Computed values

crystal, symmetry, method, remark, result
ordered Sn0.5Si0.5STe, "P2_1, No. 4", BEEF-vdW, doubtful, hole mass (harmonic mean over directions) 2.152 m_e
Be1 Cd2 Te4 Zn1, "R3m, No. 160", DFT-r2SCAN, -, hole mass (harmonic mean over directions) 0.277 m_e
Be3 S2 Se2 Zn1, "R3m, No. 160", mBJ, -, hole mass (harmonic mean over directions) 0.525 m_e
As2 F2 O6 Sn1, "P-3m1, No. 164", DFT-PBEsol, doubtful, hole mass (harmonic mean over directions) 1.930 m_e
ordered Mg0.5Cd0.25Zn0.25O, "P-4m2, No. 115", DFT-PBEsol, doubtful, hole mass (harmonic mean over directions) 0.705 m_e
Bi1 Sb1 Te6 Y2, "Pm, No. 6", WC, -, hole mass (harmonic mean over directions) 0.387 m_e
Ba3Sc4O9, R-3m, DFT-PBEsol, -, hole mass (harmonic mean over directions) 1.199 m_e; shear modulus (Hill average) 67.12 GPa; Young's modulus (Hill average) 171.8 GPa; elastic constant C11 242.7 GPa; elastic constant C12 81.20 GPa; elastic constant C13 61.37 GPa
MgZn4O5, C2/m, DFT-PBEsol, doubtful, hole mass (harmonic mean over directions) 0.870 m_e
Hf1 O7 Ta2, "Pa-3, No. 205", DFT-r2SCAN, -, hole mass (harmonic mean over directions) 4.875 m_e
ordered Rb0.5Cs0.5Ag2P, "I-4m2, No. 119", TM, -, hole mass (harmonic mean over directions) 0.304 m_e
ordered InGa0.5Al0.5O3, "P-6m2, No. 187", r²SCAN+rVV10, -, hole mass (harmonic mean over directions) 1.927 m_e
ordered In0.25Al0.75P0.5Sb0.5, "C2, No. 5", DFT-PBEsol, -, hole mass (harmonic mean over directions) 0.235 m_e; shear modulus (Hill average) 33.31 GPa; Young's modulus (Hill average) 85.28 GPa; Poisson's ratio (Hill average) 0.280; Vickers hardness (empirical estimate) 5.030 GPa
Ba2 Ca1 Na3 P2 Sb1, "Amm2, No. 38", AM05, -, hole mass (harmonic mean over directions) 0.388 m_e; energy of mixing from Na3Ba3P2Sb and Na3Ca3P2Sb in the P-62m structure 7.230 meV/atom
ordered CaInI2.5Cl0.5, "Amm2, No. 38", vdW-DF-cx, -, hole mass (harmonic mean over directions) 1.512 m_e; energy of mixing from CaInCl3 and CaInI3 in the Cmcm structure -4.838 meV/atom
Cd2 Pb1 Te3, "Cc, No. 9", DFT-PBEsol, -, hole mass (harmonic mean over directions) 0.681 m_e; shear modulus (Hill average) 4.45 GPa; Young's modulus (Hill average) 12.41 GPa; Poisson's ratio (Hill average) 0.396; longitudinal speed of sound in a polycrystal 2.052 km/s
Al1 Fe4 Si2 V1, "R-3m, No. 166", DFT-r2SCAN, -, hole mass (harmonic mean over directions) 0.555 m_e
Br6 Fr2 K1 Y1, "Fm-3m, No. 225", LDA+SOC, -, hole mass (harmonic mean over directions) 1.492 m_e; shear modulus (Hill average) 7.51 GPa; Young's modulus (Hill average) 20.09 GPa; elastic constant C11 49.79 GPa; elastic constant C12 5.84 GPa
ordered In0.8Ga0.2P0.4As0.6, "R3m, No. 160", DFT-r2SCAN, -, hole mass (harmonic mean over directions) 0.079 m_e
K2 S4 Sn1 Th1, "P2/m, No. 10", r²SCAN+D3(BJ)-ATM, -, hole mass (harmonic mean over directions) 0.602 m_e
Ga2 I4 Se1, "I4/mmm, No. 139", optB88-vdW, -, hole mass (harmonic mean over directions) 0.881 m_e
MgGeO3, P21/m, r²SCAN+D3(BJ), -, hole mass (harmonic mean over directions) 3.492 m_e
Ca2TeCl2, P-3m1, TASK, doubtful, hole mass (harmonic mean over directions) 0.726 m_e
InAl4BiSb4, Cm, DFT-PBEsol, -, hole mass (harmonic mean over directions) 0.111 m_e; shear modulus (Hill average) 26.01 GPa; Young's modulus (Hill average) 66.36 GPa; Poisson's ratio (Hill average) 0.276; longitudinal speed of sound in a polycrystal 4.111 km/s
MgPb2SSe2, P-3m1, DFT-PBEsol, -, hole mass (harmonic mean over directions) 0.163 m_e; shear modulus (Hill average) 30.19 GPa; Young's modulus (Hill average) 77.49 GPa; elastic constant C11 94.09 GPa; elastic constant C12 37.50 GPa
ordered Cd0.5Zn0.5S0.75Se0.25, "Cmm2, No. 35", BEEF-vdW, -, hole mass (harmonic mean over directions) 0.310 m_e; shear modulus (Hill average) 21.19 GPa; Young's modulus (Hill average) 56.31 GPa; Poisson's ratio (Hill average) 0.329; longitudinal speed of sound in a polycrystal 4.279 km/s
Al2Ga2N3P, Cm, DFT-HSE06, -, hole mass (harmonic mean over directions) 0.354 m_e; energy of mixing from Ga4N3P and Al4N3P in the Cm structure -25.17 meV/atom
Cs1 Na1 S1, "P-6m2, No. 187", DFT-PBEsol, -, hole mass (harmonic mean over directions) 0.729 m_e; shear modulus (Hill average) 10.16 GPa; Young's modulus (Hill average) 26.21 GPa; elastic constant C11 43.95 GPa; elastic constant C12 23.42 GPa
Al1 As3 Ga1 In1, "Cm, No. 8", DFT-PBEsol, -, hole mass (harmonic mean over directions) 0.095 m_e; shear modulus (Hill average) 35.55 GPa; Young's modulus (Hill average) 90.28 GPa; Poisson's ratio (Hill average) 0.270; Vickers hardness (empirical estimate) 5.368 GPa
ordered Sc0.25In0.25Al0.5N, "C2/m, No. 12", TPSS, doubtful, hole mass (harmonic mean over directions) 0.526 m_e
TiSiO4, I-4, DFT-r2SCAN, doubtful, hole mass (harmonic mean over directions) 1.651 m_e
As5 Ga3 In3 P1, "Pmm2, No. 25", mTASK, -, hole mass (harmonic mean over directions) 0.135 m_e
Hg1 Te3 Zn2, "C2, No. 5", DFT-r2SCAN, doubtful, hole mass (harmonic mean over directions) 0.380 m_e